At the r2SCAN with semicore states level, a Zn atom (bonded to 4 O at 1.93 to 2.01 Å) in amorphous InGaZnO4 (defect-free, quenched sample 5) (remark: such values missed their lab check; a learned potential made the glass) shows a ⁶⁷Zn NMR quadrupolar coupling parameter C_Q of -8.9 MHz. According to DFT-r2SCAN, a peroxide center from intrinsic hole trapping in amorphous In2O3 (q = +2) (on atoms within a few Å of an O site at the VBM, initial O–In bond lengths 2.03, 2.07 and 2.07 Å) (remark: a learned potential made the glass; not checked against measurements, and a related check on crystals missed; a single hole may be bound too weakly; one site in one model; the holes would rather be in the valence band) has an effective electron–electron correlation energy U of -0.46 eV. According to transition-state theory on ωB97M-V//r2SCAN+rVV10, Mo(CO)6 adsorbed on amorphous SiO2 with 4.1 × 10¹⁴ F atoms/cm² (surface cell area 1.45 nm²) (remark: not checked against measurements; one patch of a glass that a learned potential made; the slab has a lower form) has an Arrhenius activation energy of molecular desorption at 250 °C of 0.56 eV, a common logarithm of k_des in s⁻¹ for the molecularly adsorbed species leaving intact at 150 °C of 10.4, a common logarithm of k_des in s⁻¹ for the molecularly adsorbed species leaving intact at 250 °C of 11.7 and a common logarithm of k_des in s⁻¹ for the molecularly adsorbed species leaving intact at 350 °C of 12.6. At the RPBE//r2SCAN+rVV10 level, the reaction HfCp2Me2 → C12H15Hf* + H* (by C-H scission; HfCp2Me2 = bis(cyclopentadienyl)dimethylhafnium) on clean (110) surface of tungsten (surface cell area 1.13 nm²) (remark: r2SCAN+rVV10 missed its lab check on barriers; a higher saddle may lie on the way; a lower path may exist) shows a TS energy relative to separated reactants of 0.55 eV. At the LDA on r2SCAN+rVV10 geometries level, a free-standing (0001) film of 2 cation layers cut from wurtzite (P63mc) GaN (2×2 cell, with 3 × (F⁻ added on the positive face and H⁺ added on the negative face) per 35 Å² cell) (remark: not checked against measurements; rough, as the bare film leaves this phase) shows a reaction energy relative to the bare film per pair of charges added to the surfaces, with uptake of HF (negative if favorable) of -1.888 eV. According to DFT-r2SCAN, oxygen vacancy in amorphous mixed In–Zn oxide, metal ratio In:Zn = 2:1 (number of atoms: 168, sample index: 2) (remark: a learned potential made the glass; not checked against measurements; the highest saddle's energy is only estimated) has an effective long-range hopping barrier with the deepest site as energy zero, charge +2 of 1.08 eV. At the r2SCAN+rVV10 level, a C atom (bonded to 3 H and Si; one of 3 alike) of intact adsorbed SiMe3(OMe) on Mo(110) slab with a p(2×1) array of O adatoms in threefold-coordinated hollows (½ monolayer) (0.89 nm⁻² coverage) (remark: at best metastable, as a reacted form is lower) shows a minimum bond distance r_min(C–H) of 1.09 Å, a longest C–H bond of 1.10 Å, a carbon–silicon bond length of 1.85 Å and a vertical position with respect to the top non-H surface atom prior to adsorption of 2.1 Å. At the transition-state theory on HSE06-D3(BJ)//r2SCAN+rVV10 (no better than guessing on published processes) level, the initial uptake of MoOF4 with no inhibitor on wurtzite CoO(0001) with 5.7 bridging OH per nm² (a model of cobalt's native oxide) versus amorphous SiO2 with 4.1 OH per nm² (precursor at 10 Pa) (remark: r2SCAN+rVV10 missed its lab check on sticking probabilities; first steps on ideal surfaces, not a film's selectivity; one patch of a glass that a learned potential made; the limits are for a further step that takes 1 s or no time; the slab has a lower form; this approach missed its lab check on selectivity; uptake on oxidised Co may be too high) shows a lower-bound log₁₀ uptake-rate ratio, oxidised Co/SiO2, at 550 °C of -0.8 and an upper bound on log10(rox-Co/r_SiO2) at 550 °C of 1.6. At the HISS level, Mo_Ge in Ge (germanium) (overall spin moment 2 μB when the defect charge is 0, 1 μB when it is -1) (remark: the spin is unsure; such values missed their lab check) shows an energy released on relaxing charge state 0 from the equilibrium geometry of charge state -1 to its own of 0.06 eV, a Huang-Rhys parameter for charge state 0, from the relaxed geometry of charge state -1 of 3.0, an effective vibrational quantum ħΩ at charge 0 along the generalized coordinate Q between charge states 0 and -1 of 21 meV, an energy released on relaxing charge state -1 from the equilibrium geometry of charge state 0 to its own of 0.07 eV, a Huang-Rhys parameter for charge state -1, from the relaxed geometry of charge state 0 of 3.0 and an effective vibrational quantum ħΩ at charge -1 along the generalized coordinate Q between charge states 0 and -1 of 22 meV. According to PBE0-D3(BJ), the gas-phase reaction GeF4(PH3) → GeF4 + PH3 has a r(Ge-P), leaving ligand, reactant geometry of 2.717 Å, a total Wiberg-Mayer bond order to the dissociating ligand of 0.35, a reciprocal of the compliance constant of the bond that breaks of 13 N/m, a net Bader charge on the leaving group in the reactant of 0.18 e and a De to unrelaxed fragments of 64 kJ/mol. According to HSE06 ΔSCF on r2SCAN geometries, V_Zn–V_O in ZnO (zinc oxide) (charge 0, atom: Zn with 3 O at 1.89 to 1.90 Å, 2.4 Å from the defect) (remark: such values missed their lab check, which had only other elements) has a Zn 2p BE shift vs. pristine crystal of 1.18 eV. According to PBE0-D3(BJ)//ωB97X-D3(BJ), the gas-phase ion-pair formation e⁻ + MgCl(SMe) → MgCl⁺ + SMe⁻ + e⁻ (remark: not checked against measurements) has a thermodynamic energy threshold E_thr at 0 K of 9.17 eV. According to r2SCAN-D4//ωB97X-D3(BJ), the gas-phase dissociative electron attachment e⁻ + AlMe2(OSiMe3) → AlMe(OSiMe3)⁻ + CH3 (remark: not checked against measurements) has a thermodynamic energy threshold E_thr at 0 K of 2.28 eV. According to RPBE ΔSCF on r2SCAN+rVV10 geometries, a surface O atom (bonded to Ir, and to S of the adsorbate; 0.8 Å above the adsorbate-free surface's top heavy atom) beside intact adsorbed SO2 on O-covered Ir(111) (0.25 ML, fcc sites, 2×2) (0.98 nm⁻² coverage) (remark: a bond of the surface opens) has an O 1s core-level binding energy (CLBE, Fermi-level reference, aligned to one measured peak) of 530.46 eV. According to r2SCAN molecular dynamics, one impact of a neutral 35 eV Ar atom on fluorinated monoclinic HfO2(-111), with 18.3 F per nm² (incident along the normal, aimed at a point 0.1 Å from the highest Hf atom, on a line that passes 0.54 Å from F 1.8 Å above the top and 0.10 Å from Hf at the top, slab at 0 K) (remark: one trajectory, not a mean) has an Ar projectile depth at deepest penetration (from the topmost host atom, positive downward) of -1.66 Å, a distance of closest approach between the projectile and any F atom of 1.48 Å, a distance of closest approach between the projectile and any Hf atom of 2.05 Å, a distance of closest approach between the projectile and any O atom of 2.07 Å, a largest kinetic energy acquired by a recoiling O atom of the target of 1.40 eV and a largest kinetic energy acquired by a recoiling Hf atom of the target of 2.54 eV. At the r2SCAN-D4/SMD//B3LYP-D4 level, the aqueous cleavage of the Si-O bond of Si(OH)3-OCH3 (a cluster model of deposited SiO2) by F⁻ (microsolvated by 3 extra waters, 1 mol/L etchant, associative route) (remark: this method missed its lab check; the change with temperature is unreliable) shows a log10 of the pseudo-first-order Eyring rate constant per bond in s⁻¹ at 80 °C and 1 mol/L etchant of 2.4. At the scalar-relativistic LDA level, an isolated pair of neutral O atoms (lowest electronic state found, relative to the separate atoms) (remark: not checked against measurements) shows an interaction energy at a separation of 0.3 Å of 681.9 eV, an interaction energy at a separation of 0.35 Å of 475.4 eV, an interaction energy at a separation of 0.4 Å of 331.3 eV, an interaction energy at a separation of 0.45 Å of 230.6 eV, an interaction energy at a separation of 0.5 Å of 160.6 eV and an interaction energy at a separation of 0.6 Å of 76.79 eV. According to DFT-HSE06, Ge_S in 2H-tungsten disulfide has a transition level ε(0/−) measured from the VBM of 0.20 eV, a transition level ε(0/−) measured down from the CBM of 1.39 eV, a transition level ε(−/2−) measured from the VBM of 1.05 eV and a transition level ε(−/2−) measured down from the CBM of 0.54 eV. At the r2SCAN+rVV10//rev-vdW-DF2 level, Co(CH3N(CH2)CH2CH2N(CH3)CH3)Cl2 adsorbed on Co/Si-terminated CoSi(100) (remark: the same calculation in rev-vdW-DF2 missed its lab check; the slab's lower magnetic state isn't used) shows a formation energy w.r.t. Co(s) + CH4(g) + NH3(g) + HCl(g) + H2(g) of 2.53 eV. At the HSE06 on r2SCAN+rVV10 geometries level, Gd,Ta-codoped polar orthorhombic ZrO2 (Pca2₁) with 3.12% Gd and 3.12% Ta on the cation sites (stress-free, single Zr30GdTaO64 special quasirandom structure, collective polarization reversal through the nonpolar tetragonal intermediate) (remark: not checked against measurements) shows a ΔEsw (switching barrier) of 37.4 meV per formula unit. At the r2SCAN+rVV10 level, HfCl4 adsorbed on OH-passivated 4H-SiC(0001) (one Si–OH bond per topmost Si) (surface cell area 0.98 nm²) (remark: not checked against measurements; on the hexagonally stacked one of this polytype's two terraces) shows a non-dissociative adsorption energy (negative if bound) of -1.12 eV. At the PBEsol ΔSCF on r2SCAN+rVV10 geometries level, a surface Rh atom (bonded to 9 Rh, and to S of the adsorbate; 0.1 Å above the adsorbate-free surface's top heavy atom; one of 3 alike) beside reacted SOCl2 (split into OS (on Rh) and 2 × Cl (on Rh)) on pristine rhodium (111) substrate (1.01 nm⁻² coverage) (remark: other products may be lower) shows a Rh 3d5/2 core-level binding energy (CLBE, Fermi-level reference, aligned to one measured peak) of 307.00 eV and a binding energy offset of the rhodium 3d5/2 photoemission peak from the substrate's own peak of -0.22 eV. According to DFT-PBEsol, adsorbed atomic O on the (111) surface of Pt (Fm-3m) (unreconstructed, with the B step (close-packed, with a triangular microfacet), on the vicinal (332) surface with terraces 12.8 Å wide, one O per 8.3 Å of step, with O at the step, in an fcc hollow, bonded to 2 Pt of the terrace and 1 Pt of the step's foot) has a Δz above the unrelaxed step-edge atoms of -1.04 Å, a Δx from the unrelaxed step edge (+x towards the lower terrace) of 2.65 Å and a shortest O-Pt interatomic distance of 2.01 Å. According to HSE06 ΔSCF on r2SCAN geometries, an In atom (neighbours O at 2.11, 2.14, 2.15, 2.17 and 2.18 Å; nearest metal Ga at 3.17 Å; 2.36 Å from the defect) at an O vacancy (charge +2; the missing O was bonded to 4 In; nearest metals In at 2.1 Å, In at 2.4 Å, In at 2.5 Å, In at 2.6 Å and Zn at 3.7 Å) in a-In–Ga–Zn–O with cation ratio In:Ga:Zn = 5:1:3 (remark: not checked against measurements; a learned potential made the glass; without the cell's charged background, about 0.2 eV higher per unit of positive charge) has a ΔBE(In 3d) relative to the In mean in the defect-free film of 0.38 eV.